Computed values

amorphous InGaZnO4 of low density (5.53 g/cm³), In atom (bonded to 6 O; 3.54 Å from the defect) at an O vacancy holding two H (charge +2; as one H on metal and a hydroxyl; the missing O was bonded to 3 In and 1 Ga; nearest metals Ga at 1.9 Å, In at 2.3 Å, In at 2.4 Å, In at 2.6 Å and In at 3.5 Å) by DFT (r2SCAN) (remark: such values missed their lab check, which had only other elements; a learned potential made the glass; includes a lasting rearrangement of the glass; the sign means little, as η is near 1) => ¹¹⁵In NMR quadrupolar coupling parameter C_Q 208 MHz, EFG asymmetry parameter η 0.94